r²SCAN+rVV10 run on a parallel bilayer of MgBr2 on ZrSe2 in AbC AbC stacking, sites lettered from the bottom, anions in capitals, strained to a common lattice (remark: not checked against measurements) finished: interlayer distance between facing atomic planes = 3.215 angstrom, Δφ (electrostatic potential in vacuum, above minus below) = 123.4 mV, interlayer shear mode frequency in the rigid-layer approximation = 15.6 cm⁻¹, rigid-layer compressional mode frequency = 31.1 cm⁻¹, Δn_e transferred from the lower to the upper layer = -2.85 ×10¹² cm⁻²
optB86b-vdW run on a bilayer of H-MoSeTe (Te-Mo-Se from the bottom) on H-MoSeTe (Se-Mo-Te from the bottom) in AbA BcB stacking, sites lettered from the bottom, anions in capitals (remark: not checked against measurements; sensitive to the choice of valence shells) finished: interlayer distance between facing atomic planes = 3.551 angstrom
rev-vdW-DF2 run on bilayer of GaSe-type Ga2SSe (S-Ga-Ga-Se from the bottom) on HfS2 in AbC AccA stacking, sites lettered from the bottom, anions in capitals, strained to a common lattice (remark: not checked against measurements; sensitive to the choice of valence shells) finished: interlayer distance between facing atomic planes = 3.042 angstrom
r²SCAN+rVV10 run on bilayer of H-WSTe (S-W-Te from the bottom) on H-WSTe (Te-W-S from the bottom) in AbA BaB stacking, sites lettered from the bottom, anions in capitals (remark: not checked against measurements) finished: interlayer distance between facing atomic planes = 3.093 angstrom, interlayer shear mode frequency in the rigid-layer approximation = 13.3 cm⁻¹, rigid-layer compressional mode frequency = 27.1 cm⁻¹
optB86b-vdW run on parallel bilayer of GaSe-type GaTe in AbbA BccB stacking, sites lettered from the bottom, anions in capitals (remark: not checked against measurements; sensitive to the choice of valence shells) finished: interlayer distance between facing atomic planes = 3.400 angstrom
optB86b-vdW run on stack of two WSSe monolayers with opposing dipoles (Se-W-S/S-W-Se) in the AbA BcB arrangement, at -4% biaxial strain, sites lettered from the bottom, anions in capitals (remark: not checked against measurements; sensitive to the choice of valence shells) finished: interlayer distance between facing atomic planes = 3.082 angstrom
rev-vdW-DF2 run on AcBbA BcCaB-stacked bilayer In2S3 (α-In2Se3 structure) with the tetrahedral sides facing each other, under a vertical pressure of 2 GPa, sites lettered from the bottom, anions in capitals (remark: not checked against measurements; a layer's own planes slip at some shifts, so it may keep its form only by symmetry) finished: interlayer distance between facing atomic planes = 2.681 angstrom, Δφ (electrostatic potential in vacuum, above minus below) = 16.0 mV, interlayer shear mode frequency in the rigid-layer approximation = 21.2 cm⁻¹, rigid-layer compressional mode frequency = 36.6 cm⁻¹, site-averaged interlayer electrostatic potential difference φ_upper − φ_lower = 16.4 mV
optB86b-vdW run on bilayer of H-WSeTe (Se-W-Te from the bottom) in AbA BaB stacking, sites lettered from the bottom, anions in capitals (remark: not checked against measurements; sensitive to the choice of valence shells) finished: interlayer distance between facing atomic planes = 3.294 angstrom
r²SCAN+rVV10 run on bilayer of α-In2Se3-type Al2Te3 (fourfold side down) in AbBcA BcCaB stacking, sites lettered from the bottom, anions in capitals (remark: rough, as the gap is nearly or fully closed) finished: interlayer distance between facing atomic planes = 3.543 angstrom, interlayer shear mode frequency in the rigid-layer approximation = 11.6 cm⁻¹, rigid-layer compressional mode frequency = 19.8 cm⁻¹
r²SCAN+rVV10 run on a bilayer of GaSe-type GaInSe2 (Se-Ga-In-Se from the bottom) on ZrSe2 in AbC AbbA stacking, sites lettered from the bottom, anions in capitals, strained to a common lattice (remark: not checked against measurements) finished: interlayer distance between facing atomic planes = 3.129 angstrom, Δφ (electrostatic potential in vacuum, above minus below) = -242.0 mV, interlayer shear mode frequency in the rigid-layer approximation = 15.5 cm⁻¹, rigid-layer compressional mode frequency = 27.2 cm⁻¹, Δn_e transferred from the lower to the upper layer = -1.13 ×10¹² cm⁻²
rev-vdW-DF2 run on bilayer of GaSe-type GaInSe2 (Se-In-Ga-Se from the bottom) on SnSe2 in AbC AccA stacking, sites lettered from the bottom, anions in capitals, strained to a common lattice (remark: not checked against measurements; sensitive to the choice of valence shells) finished: interlayer distance between facing atomic planes = 3.033 angstrom
r²SCAN+rVV10 run on a bilayer of WSiGeN4 (N-Si-N-W-N-Ge-N from the bottom) in AbBcBbA CaAbAaC stacking, sites lettered from the bottom, anions in capitals finished: interlayer distance between facing atomic planes = 2.909 angstrom, interlayer shear mode frequency in the rigid-layer approximation = 16.2 cm⁻¹, rigid-layer compressional mode frequency = 26.8 cm⁻¹
LDA run on SnSSe (Se-Sn-S from the top) on ZrSe2 in the AbC AbC stacking, sites lettered from the bottom, anions in capitals, strained to a common lattice (remark: not checked against measurements; rough, as the gap is nearly or fully closed) finished: interlayer distance between facing atomic planes = 2.708 angstrom, Δφ (electrostatic potential in vacuum, above minus below) = 148.3 mV, interlayer shear mode frequency in the rigid-layer approximation = 21.7 cm⁻¹, rigid-layer compressional mode frequency = 35.9 cm⁻¹